Calculated properties

TaNbO3Se [P31m] by r2SCAN → electronic DOS in a window of about ±0.4 eV centered on the Fermi energy 0.646 states/eV per atom